compound & space group & system & functional & remark & result \\
\hline
GeSi3 & P-4m2 & Na on Si's site, an ordered alloy, on the 2g site with 2 Si + 2 Ge neighbours at a mean 2.38 Å & DD-RSH-CAM & this method missed its lab check on levels & zero phonon line (electron capture at charge +1) 0.69 eV; relaxation energy (electron capture at charge +1) 0.14 eV; mean phonon energy (electron capture at charge +1) 20 meV; lower bound on the Huang Rhys factor (electron capture at charge +1) 6.8; classical barrier to nonradiative capture (electron capture at charge +1) 0.56 eV; emission peak if radiative (electron capture at charge +1) 0.55 eV \\
molybdenite (molybdenum(IV) sulfide) & P6_3/mmc & Co_i & DD-RSH-CAM & a lower state may be missing; this method missed its lab check on levels & zero phonon line (electron capture at charge +2) 0.81 eV; relaxation energy (electron capture at charge +2) 0.07 eV; emission peak if radiative (electron capture at charge +2) 0.74 eV; emission width at 300 K (electron capture at charge +2) 0.14 eV \\
zinc-blende Ge0.5Si0.5 & - & Rh_Si & r2SCAN with HSE06 band edges & - & zero phonon line (electron capture at charge +1) 0.66 eV \\
CuAu-ordered Ga0.5Al0.5As & - & Ag_Ga, ordered alloy & DD-RSH-CAM & - & zero phonon line (electron capture at charge -1) 1.17 eV; relaxation energy (electron capture at charge -1) 0.14 eV; mean phonon energy (electron capture at charge -1) 32 meV; lower bound on the Huang Rhys factor (electron capture at charge -1) 4.3; classical barrier to nonradiative capture (electron capture at charge -1) 1.97 eV; emission peak if radiative (electron capture at charge -1) 1.03 eV \\